DFT results

| Formula | Symmetry | System | Functional | Remark | Result |
|---|---|---|---|---|---|
| Ta₂NbP | - | (010) slab, about 14 Å thick (on the ordered crystal's own axes), with V for the outermost Nb | DFT (PBEsol) | - | ⟨dNN⟩ 2.512 Å; height difference Δz between the highest and lowest atoms 12.53 Å; distance from a substituted site to the nearest host atom in the film 2.337 Å |
| Nb2W2STe7 | P3m1 | - | hybrid DFT (HSE06) | - | electronic DOS in a window of about ±0.4 eV centered on the Fermi energy 0.378 states/eV per atom |
| Ta₃Mn(110) | No. 123 | 4.4 Å film | hybrid DFT (HSE06) | - | electron work function 4.59 eV |
| La₈AsSe₄S₃ | No. 166 | La-site Y (Y_La) (next to 3 S and 3 Se), 1 in 16 | r2SCAN+SOC | doubtful: it includes the strain energy of another functional's geometry | ΔE_sub 0.54 eV |
| Ba₂AlNbO₆ (barium aluminum niobate) | No. 225 | Nb-site Sn (Sn_Nb), 1 in 4 | TM | - | computed largest Eg near the Fermi energy 2.979 eV; computed gap between the highest occupied and lowest unoccupied levels 0.000 eV |
| YSc₇N₈ | No. 123 | N-site O (O_N) (site 2 of 5), 6.25% O | DFT (r2SCAN) | - | computed gap between the highest occupied and lowest unoccupied levels 0.000 eV |
| Cs₄KCuBi₂ | No. 166 | - | DFT (PBEsol) | - | formation energy -0.28 eV atom⁻¹ |
| Cs₂CeCl₆ (cesium hexachlorocerate(IV)) | No. 164 | (0001) surface, 6.0 Å film | DFT (r2SCAN) | - | E_vac − E_VBM 7.35 eV |
| SrMgSi | No. 62 | Sr-site Sc (Sc_Sr), 1 in 16 | DFT (PBEsol) | doubtful | net μ_spin per cell 0.195 Bohr magnetons; maximum local spin moment 0.033 Bohr magnetons |
| Sc5Si2Sb | Fmmm | Ti substituting for Sc (9-fold site), 1 in 20 | DFT (r2SCAN) | - | unit-cell parameter a 10.08 Å; lattice constant b 10.11 Å; unit-cell parameter c 12.91 Å; average distance from the dopant site to its 9 nearest neighbors 2.997 Å; change in average atomic volume -1.098 % |
| VMo₂(001) | No. 12 | 17.4 Å film | DFT (PBEsol) | - | electronic DOS in a window of about ±0.2 eV centered on the Fermi energy 0.678 states/eV per atom |
| Ti₅B₆ | No. 65 | - | MS-B86bl | doubtful: the average over energy may be far from the value at the Fermi level itself, and can even change the other way | electronic DOS in a window of about ±0.4 eV centered on the Fermi energy 0.442 states/eV per atom |